DFT results

BaSrMn2O6 [P-6m2], +2.4% uniaxial deformation along [1-100] by r2SCAN meta-GGA (remark: not the ground state) => volume 13.3 Å^3/atom
wurtzite InSb, at 0.5 gigapascals by PBE0 (remark: doubtful: the run may have ended in a false, metastable or unconverged electronic or spin state) => calculated direct gap E_g,dir 0.595 eV; vs lab value: InSb (sphalerite, F-43m) at ambient pressure: band gap = 0.18 eV (at Γ)
GeSnSSe [P4/mmm] by PET-MAD-S 1.6 (machine-learned potential) => wavenumber of the lowest-lying optical phonon at the Brillouin zone centre (negative if imaginary) -168.9 cm⁻¹
TaNb2Ru9 [Cmmm], under biaxial strain of +0.8% in the (100) plane by r2SCAN meta-GGA => DOS within ~0.4 eV of E_F 1.099 states/eV per atom, strain energy 2.961 meV/atom, avg. in-plane stress (+ = tension) 4.330 GPa
Li2HCl [R-3m], +3% uniaxial deformation along [1-100] by PBE0@PBE => calculated band gap 5.46 eV
KLuS2 [R-3m], under biaxial strain of +1.5% in the (10-10) plane by DFT (PBEsol) => strain energy 3.313 meV/atom, avg. in-plane stress (+ = tension) 1.443 GPa
Mg4ZnO5 [I4/m], under biaxial strain of -1% in the (001) plane by DFT (PBEsol) => (001) out-of-plane strain 0.747 %
Sr2TiSnO6 [Pmm2], at 7.5 gigapascals by HSE06+D3(BJ)-ATM => calculated direct gap E_g,dir 4.193 eV
Ag3Li3Ga2 [P-6m2], in the unit cell of Ag3Cu3Ga2 by DFT (PBE) => DOS within ~0.2 eV of E_F 0.336 states/eV per atom
portlandite CaH2O2 by PBEsol+D3(BJ) => CBM effective mass 0.47 m₀
NiAs-type CrTe by DFT-LDA => DOS within ~0.2 eV of E_F 0.642 states/eV per atom, average Fermi velocity 3.573 10⁵ m/s, spin polarisation near the Fermi level 35.14 %, maximum local spin moment 3.269 μ_B; vs lab value: ordered moment = 2.45 μB (NiAs type, for Cr)
W2SSe3 [P3m1] by SCAN (remark: doubtful: it includes the strain energy of another functional's geometry) => energy relative to the P-3m1 ordering with 20% unlike pairs -0.813 meV/atom